Simulation summary

With r2SCAN, we obtain for a normal Si-Si bond close to the SiO2/Si0.5Ge0.5(001) interface, with the Si0.5Ge0.5 relaxed (0.5 Å into the Si0.5Ge0.5 from interface 1, at a site bonded to 1 Ge + 1 O + 2 Si, Fermi level at the VBM of Si0.5Ge0.5) (remark: one site in one model; not checked against measurements) an E_form in charge state q = 0, referenced to the as-built neutral configuration of 0.00 eV.